Computed values

Crystal, Symmetry, System, Method, Remark, Result
CaF2, Fm-3m, "fluorite-type structure, in tension along [100], other stresses relaxed", DFT-r2SCAN, -, ε_trans along [010] at ε_axial = +1% -0.2 %; ε_trans along [010] at ε_axial = +2.5% -0.5 %; ε_trans along [010] at ε_axial = +5% -1.0 %; ε_trans along [010] at ε_axial = +7.5% -1.4 %; ε_trans along [010] at ε_axial = +10% -1.8 %
"substrate-free ZrO₂ film 2 cation layers thick, cut parallel to the (101) plane of the tetragonal P42/nmc crystal", -, "indices for (a, b, c) = (3.6, 3.6, 5.2) Å, 4 H₂O(ads) per 45 Å² on each side", r2SCAN+rVV10, not checked against measurements, "bulk-referenced out-of-plane strain between cation planes 1 and 2 (labeled from the surface, two-face average) 3.4 %"
hydrogenated amorphous SiCN with 39 atomic percent hydrogen (simulated as Si₃₆N₂₂C₂₈H₅₄), -, "reaction Si-CH3 + HCl → Si-Cl + CH4 of one molecule with one Si-CH3 bond, search over bonds of this kind, lowest result", rev-vdW-DF2 on r2SCAN+rVV10 geometries, the same calculation in r2SCAN+rVV10 missed its lab check on reaction energies; the glass is a bond-switching model, "ΔE_rxn (vs. free molecule + empty glass, by-product removed to the gas phase, negative = favourable) -1.27 eV"
clean Ru(0001), -, "reaction MoCl5 → MoCl4* + Cl* at a full inhibitor layer of 3-hexyne (bound by hexyne → C6H9* + ½ H2; 3.2 per nm²), 1.57 nm² periodic slab, gas held at 10 Pa", transition-state theory on rev-vdW-DF2//r2SCAN+rVV10, "not checked against measurements; a product has no bond to the surface, and might desorb; an unconfirmed saddle; each molecule is taken to wait as the bound ion; the adsorbed precursor is ionized, so this holds only at about one per cell; the product can fall back, so it assumes a further step that takes 1 s; with estimated vibrations", "log10 of the net turnover frequency in s⁻¹ at 250 °C, neglecting competing reactions -1.7; log10 of the net turnover frequency in s⁻¹ at 400 °C, neglecting competing reactions -4.5; log10 of the net turnover frequency in s⁻¹ at 550 °C, neglecting competing reactions -6.2"
the gas-phase reaction Ti(OMe)4(PH3) → Ti(OMe)4 + PH3, -, -, PBE0-D3(BJ), a ligand is only loosely held, Ti-P bond distance to the departing ligand in the reactant complex 3.742 angstrom; total WMBO to the leaving ligand 0.03; QTAIM charge of the leaving ligand in the reactant 0.01 e; vertical electronic dissociation energy (unrelaxed fragments) 17 kJ mol⁻¹
Hf, P63/mmc, Fe on Hf's site at the I2 stacking fault on (0001), DFT-r2SCAN, -, m_Fe at the fault-plane nearest site 3.05 μB; local magnetic moment on Fe in the bulk-like region away from the fault 3.14 μB
polar orthorhombic (Pca21) ZrO2 with Ti on 6.25% of the cation sites, -, "clamped to the polar phase's (001) plane at -2% biaxial strain, in its own lowest orientation, one quasi-random Zr30Ti2O64 cell", DFT (LDA), not checked against measurements, shortest lattice parameter of the pseudocubic cell 4.895 angstrom; second-longest pseudocubic lattice parameter 5.097 angstrom; maximum pseudocubic lattice parameter 5.217 angstrom
single gas-phase pair of neutral Be and Na atoms, -, "lowest electronic state found, positive when Na carries the partial positive charge", scalar-relativistic r2SCAN, -, μ at 1.2 Å separation 4.05 D; μ at 1.3 Å separation 4.10 D; μ at 1.4 Å separation 4.13 D; μ at 1.5 Å separation 4.17 D; μ at 1.6 Å separation 4.21 D; μ at 1.8 Å separation 4.35 D
amorphous oxide with a metal composition of In:Ga:Zn = 1:1:2, -, "Zn atom (bonded to 4 O at 1.90 to 2.22 Å), quenched structure 1, no defects", LAK on r2SCAN geometries, "such values missed their lab check; a learned potential made the glass; the sign means little, as η is near 1", ⁶⁷Zn quadrupole coupling constant (C_Q) 29.6 MHz
L10 PtZn, -, relaxed using the r2SCAN functional, LAK + Boltzmann transport with a constant relaxation time, the same calculation in r2SCAN missed its lab check on Hall coefficients for a constant mean free path, weak-field ordinary Hall coefficient at 295 K with the magnetic field along the a axis -0.178 ×10⁻¹⁰ m³/C; ordinary weak-field Hall coefficient at 295 K with the field along the c axis (negative for electron-like carriers) 1.58 ×10⁻¹⁰ m³/C; directionally averaged low-field Hall coefficient R0 at T = 295 K 0.409 ×10⁻¹⁰ m³/C
amorphous Al₂O₃ with 7.2×10¹⁴ OH/cm², -, "full inhibitor layer of benzotriazole (bound by benzotriazole + OH* → C6H4N3* + H2O), in-plane cell area 1.11 nm², areal density of 3.6 molecules/nm²", ωB97M-V//r2SCAN+rVV10, r2SCAN+rVV10 missed its lab check on layers' densities and losses; one patch of a glass that a learned potential made; the slab has a lower form, mean per-molecule reaction energy (ΔE) -0.54 eV; re-adsorption reaction energy of the least strongly bound molecule -0.28 eV
clean Al(111), -, "Si atom (in C2H6Si; bonded to 2 C, and to 2 Al of the surface) of the adsorbed product of the step SiMe3* → SiMe2* + Me* (earlier: SiMe3(NMe2) dissociates at its bond to NMe2), surface concentration Γ = 0.91 nm⁻²", PBEsol ΔSCF on r2SCAN+rVV10 geometries, "its lab check passed, but had no case like this; the product may have lower forms", "Si 2p3/2 BE (vs. EF, one-point calibration to experiment) 99.30 eV"
monoclinic hafnium(IV) oxide, "P2₁/c, No. 14", "Ti at the Hf position, charge -2, spin 1, about C1 symmetry, nucleus: Hf with 7 O at 2.04 to 2.28 Å, 3.38 Å from the atom with the most spin", DFT-HSE06, hardly checked against measurements for such a metal; the isotropic part lacks core polarization, hafnium-177 hyperfine interaction tensor eigenvalue closest to zero 2.42 MHz; principal component of A(¹⁷⁷Hf) with the second-largest magnitude 2.59 MHz; largest-magnitude principal value of the ¹⁷⁷Hf hyperfine tensor 2.71 MHz
hydrolytic cleavage of the Si–Br bond in SiH₃-Br in liquid water, -, "pure water, 3 explicit water molecules added, via the associative pathway", ωB97M-V/C-PCM//B3LYP-D4, "this method missed its lab check; the change with temperature is unreliable; rough, as its top isn't a saddle", log10 of the Eyring rate constant per bond (s⁻¹) in pure water at 80 °C 8.3; log10 of the Eyring rate constant per bond (s⁻¹) in pure water at 160 °C 8.2
β-Si₃N₄(0001) covered with NH₂ (6.0 nm⁻²) and NH (6.0 nm⁻²), -, "band of the symmetric N-H stretch of weakly hydrogen-bonded NH2 bonded to Si (3 modes per cell) at the reacting site before the step N-H* + Si(nPr)Cl3 → N-Si(nPr)Cl2* + HCl, A_cell = 1.5 nm²", r2SCAN+rVV10, not checked against measurements, surface-normal component of the infrared intensity per cell 0.0 km/mol
amorphous oxide with a metal composition of In:Ga:Zn = 3:1:2, -, "Ga atom (neighbours O at 1.81, 1.85, 1.89 and 1.90 Å; nearest metal In at 3.29 Å), quenched structure 5, no defects", r2SCAN ΔSCF, not checked against measurements; a learned potential made the glass, Ga 2p core-level binding energy shift relative to the Ga average in the defect-free film -0.02 eV
Σ25 (710)[001] symmetric tilt grain boundary in rock-salt TiN, -, -, PBEsol + Landauer transport, the same calculation in r2SCAN missed its lab check on pure metals' clean boundaries, "area-normalized resistance 1.60 fΩ m²; mean probability of electron backscattering at the interface 64.6 %; area-normalised Landauer conductance, G/A 0.4039 ×10¹⁵ S/m²"
single gas-phase pair of neutral Ar and Pb atoms, -, "lowest state found, referenced to the free atoms", scalar-relativistic r2SCAN, "not checked against measurements; lacks spin-orbit coupling, which matters here", potential energy of interaction with the atoms 1.6 Å apart 19.56 eV; potential energy of interaction with the atoms 1.8 Å apart 9.392 eV; potential energy of interaction with the atoms 2 Å apart 4.437 eV; potential energy of interaction with the atoms 2.2 Å apart 2.018 eV; potential energy of interaction with the atoms 2.4 Å apart 0.850 eV; potential energy of interaction with the atoms 2.6 Å apart 0.303 eV
the reaction HCOOH* → HCOO* + H* on Mo(110) precovered with 2.3 (Cp) per nm², -, 1.75 nm² cell, r2SCAN+rVV10//rev-vdW-DF2, not checked against measurements, "energy change of the surface reaction, each species adsorbed on its own -1.43 eV"
the gas-phase reaction SnH3(OiPr) → SnH3 + OiPr, -, -, CCSD(T)//PBE0-D3(BJ), not checked against measurements, "bond dissociation enthalpy, ΔH_298 334.9 kJ mol⁻¹"
a free-standing (110) film of 8 cation layers cut from monoclinic (P21/c) Hf0.5Zr0.5O2, -, "Hf and Zr in alternate planes, with 3 × (O replaced by NH) on each face per 38 Å² cell", r2SCAN+rVV10, not checked against measurements, mean bond length of N bound to 4 cations (inside the film) 2.13 Å; mean Bader charge of N bound to 4 cations (inside the film) -1.66 e
silylation channel of the gas-phase Si(CH₃)₄ + SiH₄ reaction leading to CH₃Si(CH₃)₂SiH₃ + CH₄, -, -, ωB97X-D3(BJ), -, Si-Si distance (new bond in the first product) 2.33 Å; Si-Si Mayer bond order (new bond in the first product) 0.93; Hirshfeld atomic charge of the silicon at the reaction centre in the first product 0.29 e; H-C bond length in the second product (bond formed by the reaction) 1.10 angstrom; Mayer bond index for the H-C bond formed in the second product 1.00
the reaction star-C4* → CCC* + C* on Si-terminated C54-TiSi2(111), -, star-C4: three bare carbon atoms around a fourth, optB88-vdW//rev-vdW-DF2, the same calculation in rev-vdW-DF2 missed its lab check; the surface itself rearranges, "intrinsic activation energy of the surface step, from the adsorbed reactant 0.78 eV"
α-cristobalite SiO2(101) with 4.9 single silanols per nm², -, "C atom (in C10H25HfN2O; bonded to 3 H and N; C-N 1.44 Å) of the adsorbed product of the step O-Hf(NEtMe)3* + tBuOH → O-Hf(NEtMe)2(OtBu)* + HNEtMe (earlier: Hf(NEtMe)4 binds at O-H and loses NEtMe as HNEtMe), coverage 0.61 per nm²", r2SCAN+rVV10, the product may have lower forms, shortest C–H bond 1.09 angstrom; longest C–H bond 1.10 angstrom; perpendicular height above the outermost heavy atom of the adsorbate-free substrate 3.9 angstrom